DFT results

[ωB97M-V//r²SCAN+rVV10] amorphous SiO2 with 4.1 OH per nm², reaction Ru(tmm)(CO)3 → Ru(tmm)(CO)2* + CO (Ru(tmm)(CO)3 = tricarbonyl(trimethylenemethane)ruthenium) at a full inhibitor layer of butanoic acid (bound by nPrCOOH + OH* → C4H7O2* + H2O; 3.4 per nm²), 1.45 nm² cell (remark: not checked against measurements; an unconfirmed saddle; one patch of a glass that a learned potential made; the slab has a lower form): transition-state energy relative to the separated reactants = 0.95 eV, ΔE‡ (from the adsorbed state) = 1.71 eV, shift of the transition-state energy by the inhibitor, inhibited less uninhibited surface, each at its best site = 0.11 eV